Simulation summary

Compound, Case, Theory, Net spin moment of the cell [μB], Largest spin moment on one atom [μB]
cubic calcium metasilicate perovskite, "Ir_Ca, substituted fraction x = 1/7", PBEsol, 3, 2.334